Computed values

Cd6 Hf1 O8 [Fm-3m] by HLE16 => hole mass (harmonic mean over directions) 1.203 m_e
Br1 Cs2 Hg1 [Cmcm] by r²SCAN+SOC => volume 50.4 Å³/atom
S1 Se5 Zr3 [P3m1], (0001) in-plane biaxial strain of -1% by r²SCAN+D3(BJ) => energy relative to the unstrained cell 2.296 meV/atom, mean in-plane stress, positive in tension -1.495 GPa
Nb1 Pt2 Zn1 [P4/mmm], constrained to the MgNbPt2 lattice by r²SCAN => density of states within about 0.2 eV of the Fermi level 0.374 states/eV per atom
S1 Se5 Sn2 Zr1 [P3m1], constrained to the TiSn2SSe5 lattice by rVV10 => lowest optical phonon at the zone centre (negative if imaginary) 22.46 cm⁻¹
TaPd [P4/mmm] by r²SCAN => lowest optical phonon at the zone centre (negative if imaginary) 126.2 cm⁻¹
HfAu4Si [Cmmm] by GGA-PBEsol => volume 17.4 Å³/atom
Ag2 B1 Li6 [Fm-3m] by PET-MAD-S 1.6 (machine-learned potential) => formation energy 0.24 eV/atom
rhombohedral GeTe, under +1.8% shear between [11-20] and [1-100] by r²SCAN => calculated smallest direct gap 0.865 eV
Br6 Li2 Te1 [R-3] by LDA => bulk modulus 28 GPa
C1 In1 O1 Sc1 [R-3m] by MACE-MPA-0 (machine-learned potential) => shear modulus (Hill average) 46.17 GPa, Young's modulus (Hill average) 123.3 GPa, elastic constant C11 213.9 GPa, elastic constant C12 84.17 GPa, elastic constant C13 80.41 GPa, elastic constant C33 208.3 GPa
AuS [C2/m], -0.75% biaxial strain in the (100) plane by B3PW91 => calculated band gap 1.84 eV
Mo1 N4 Ru1 Ti2 [P-6m2] by HSE => calculated band gap 0.00 eV
Li1 Lu1 O2 [P6_3/mmc] by HSE => formation energy -2.93 eV/atom
Al1 Au1 Zn2 [I-4m2], constrained to the CuZn2Al lattice by r²SCAN+SOC => density of states within about 0.2 eV of the Fermi level 0.295 states/eV per atom, mean Fermi velocity 9.573 10⁵ m/s
Ga4SiO8 [C2/m] by r²SCAN => formation energy -2.24 eV/atom
Er1 Fe2 Si2 [I4/mmm], (001) in-plane biaxial strain of -1% by HSE => calculated band gap 0.00 eV
Mo5 Nb2 Ta1 [I4/mmm] by PET-OMat-S (machine-learned potential) => bulk modulus 224 GPa
Ag1 K2 Na1 O2 [P-4m2] by r²SCAN0 (remark: doubtful: it includes the strain energy of another functional's geometry) => energy of mixing from KNaO and KAgO in the P4/nmm structure -0.227 meV/atom
ordered BeSe0.5Te0.5 [I-42d], (100) in-plane biaxial strain of +1.5% by HSE => calculated smallest direct gap 3.045 eV
ilmenite-type ZnSiO3 [R-3], at a pressure of 2.5 GPa by HISS => calculated band gap 7.32 eV
Cl6 Pd1 Sr1 [R-3] by GGA-PBEsol => bulk modulus 26 GPa
ordered Ga0.25Al0.75As [P2/m] by HSE => calculated band gap 0.00 eV [experiment: Ga0.25Al0.75As (alloy, F-43m): band gap 2.0 eV (300 K, indirect, Schottky barrier photoresponse)]
Cd1 Li2 Se2 Sn1 Te2 [C2] by HSE => formation energy -0.79 eV/atom